Calculated properties

According to PET-OMat-S (machine-learned potential), Al2PBi (I-42d) (+3% uniaxial strain along [001]) has an energy relative to the unstrained cell of 4.362 meV/atom and a uniaxial stress, positive in tension of 1.805 GPa.
At the DFT-r2SCAN level, orthorhombic AlIn3P3Sb (Pmm2) (+2% biaxial strain in the (100) plane) shows an energy relative to the unstrained cell of 8.442 meV/atom and a mean in-plane stress, positive in tension of 2.507 GPa.
At the PET-OMat-S (machine-learned potential) level, SrLa2SnO6 (R-3) (-4.5% uniaxial strain along [11-20], other dimensions held) shows an energy relative to the unstrained cell of 20.12 meV/atom and a uniaxial stress, positive in tension of -9.070 GPa.
At the DFT-PBEsol level, HP-Bi2O3 (P31c) (-1.6% biaxial strain in the (0001) plane) shows an energy relative to the unstrained cell of 3.417 meV/atom and a mean in-plane stress, positive in tension of -2.357 GPa.
According to DFT-PBEsol, tetragonal Al2GaBN4 (I-42m) (-3% biaxial strain in the (001) plane) has an energy relative to the unstrained cell of 20.49 meV/atom and a mean in-plane stress, positive in tension of -12.11 GPa.
At the DFT-r2SCAN level, tetragonal TiPbO3 (P4mm) (+3% biaxial strain in the (110) plane) shows an energy relative to the unstrained cell of 12.51 meV/atom and a mean in-plane stress, positive in tension of 5.213 GPa.
At the DFT-r2SCAN level, TiNiGe (Pnma) (+0.75% biaxial strain in the (001) plane) shows an energy relative to the unstrained cell of 1.380 meV/atom and a mean in-plane stress, positive in tension of 2.138 GPa.
According to DFT-r2SCAN, hexagonal BiNaK2 (P63/mmc) (-2% biaxial strain in the (0001) plane) has an energy relative to the unstrained cell of 3.780 meV/atom and a mean in-plane stress, positive in tension of -0.792 GPa.
According to EAM (force field), Pd (+1.2% uniaxial strain along [110]) has an energy relative to the unstrained cell of 0.653 meV/atom and a uniaxial stress, positive in tension of 1.148 GPa.
According to SevenNet-l3i5 (machine-learned potential), monoclinic HgCu2SiSeS2Te (Cm) (-1.5% uniaxial strain along [100], other dimensions held) has an energy relative to the unstrained cell of 1.700 meV/atom and a uniaxial stress, positive in tension of -1.601 GPa.
At the rev-vdW-DF2 level, hexagonal ordered Ge0.5Si0.5C (P-6m2) (-0.5% uniaxial strain along [11-20]) shows an energy relative to the unstrained cell of 0.518 meV/atom and a uniaxial stress, positive in tension of -2.107 GPa.
At the DFT-PBEsol level, trigonal AlIn5P4Sb2 (P3m1) (+0.75% uniaxial strain along [1-100]) shows an energy relative to the unstrained cell of 0.356 meV/atom and a uniaxial stress, positive in tension of 0.546 GPa.
At the DFT-PBEsol level, L12 Pd3Ti (Pm-3m) (-3% uniaxial strain along [111]) shows an energy relative to the unstrained cell of 13.75 meV/atom and a uniaxial stress, positive in tension of -10.26 GPa.
At the rVV10 level, orthorhombic BN (Fmm2) (+2.25% shear strain between [001] and [100]) shows an energy relative to the unstrained cell of 4.870 meV/atom and a shear stress of 7.579 GPa.
According to vdW-DF-C09, monoclinic AlB3N4 (Cm) (+0.8% uniaxial strain along [100]) has an energy relative to the unstrained cell of 0.334 meV/atom and a uniaxial stress, positive in tension of 1.531 GPa.
At the MS1 level, orthorhombic ordered Mg0.75Zn0.25O (Cmmm) (+2.4% biaxial strain in the (001) plane) shows an energy relative to the unstrained cell of 12.16 meV/atom and a mean in-plane stress, positive in tension of 8.170 GPa.
At the vdW-DF-cx level, tetragonal Ba4PBiO (I4mm) (+1.5% shear strain between [100] and [001]) shows an energy relative to the unstrained cell of 0.371 meV/atom and a shear stress of 0.232 GPa.
At the HISS level, trigonal ordered Sn0.5Ge0.5 (P3m1) (+1.5% biaxial strain in the (11-20) plane) shows an energy relative to the unstrained cell of 6.220 meV/atom and a mean in-plane stress, positive in tension of 2.309 GPa.
According to Tersoff (force field), wurtzite BeO (+3.6% shear strain between [0001] and [1-100]) has an energy relative to the unstrained cell of 4.895 meV/atom and a shear stress of 5.817 GPa.
According to PET-OMAD-S (machine-learned potential), orthorhombic AuRb2Cl (Cmcm) (+2.4% uniaxial strain along [010]) has an energy relative to the unstrained cell of 1.221 meV/atom and a uniaxial stress, positive in tension of 0.448 GPa.
At the DFT-r2SCAN level, hexagonal NiBaO3 (P63mc) (+2% biaxial strain in the (0001) plane) (remark: doubtful) shows an energy relative to the unstrained cell of 7.069 meV/atom and a mean in-plane stress, positive in tension of 4.105 GPa.
At the optB88-vdW level, trigonal ZrIn2F6 (P-3m1) (-3.6% biaxial strain in the (0001) plane) shows an energy relative to the unstrained cell of 7.484 meV/atom and a mean in-plane stress, positive in tension of -1.985 GPa.
According to GFN1-xTB (tight binding), rhombohedral GeBi2Te4 (R-3m) (-0.5% uniaxial strain along [0001]) has an energy relative to the unstrained cell of 0.069 meV/atom and a uniaxial stress, positive in tension of -0.165 GPa.
At the DFT (LDA) level, NiAs-type MgTe (P63/mmc) (+1.5% biaxial strain in the (11-20) plane) shows an energy relative to the unstrained cell of 3.282 meV/atom and a mean in-plane stress, positive in tension of 1.368 GPa.
According to PET-OMat-S (machine-learned potential), MoCuO4-III (P-1) (-4.5% biaxial strain in the (010) plane) (remark: not the ground state) has an energy relative to the unstrained cell of 26.78 meV/atom and a mean in-plane stress, positive in tension of -8.772 GPa.
According to GFN1-xTB (tight binding), Ga3P2As (P3m1) (-3% biaxial strain in the (0001) plane) has an energy relative to the unstrained cell of 19.71 meV/atom and a mean in-plane stress, positive in tension of -4.788 GPa.
According to PET-OMat-S (machine-learned potential), orthorhombic SiC (Imm2) (+0.8% biaxial strain in the (100) plane) has an energy relative to the unstrained cell of 2.104 meV/atom and a mean in-plane stress, positive in tension of 3.869 GPa.
At the SCAN level, tetragonal NbAlO4 (I-4m2) (-1% biaxial strain in the (001) plane) shows an energy relative to the unstrained cell of 2.656 meV/atom and a mean in-plane stress, positive in tension of -3.520 GPa.
At the DFT (LDA) level, cubic CrC (Fm-3m) (+1.6% biaxial strain in the (110) plane) (remark: doubtful) shows an energy relative to the unstrained cell of 7.628 meV/atom and a mean in-plane stress, positive in tension of 9.667 GPa.
At the rigid-ion Morse (force field) level, rhombohedral ZrSc2CaO6 (R3) (+3.6% shear strain between [11-20] and [0001]) shows an energy relative to the unstrained cell of 4.557 meV/atom and a shear stress of 3.214 GPa.
At the DFT-PBEsol level, monoclinic CsC2O2 (C2/m) (-1.2% uniaxial strain along [010]) shows an energy relative to the unstrained cell of 0.224 meV/atom and a uniaxial stress, positive in tension of -0.321 GPa.
At the DFT-PBEsol level, orthorhombic Cs2H2FCl3 (Fmm2) (+2.4% uniaxial strain along [100], other dimensions held) shows an energy relative to the unstrained cell of 0.906 meV/atom and a uniaxial stress, positive in tension of 0.439 GPa.